First-principles data

## MgS/MgSe0.1875S0.8125 heterojunction, strained to GaAs (110)
HSE06 + spin-orbit coupling results
electron barrier from the first layer into the second: -0.068 eV
hole barrier from the first layer into the second: -0.349 eV
theoretical first layer's gap: 4.532 eV
theoretical second layer's gap: 4.115 eV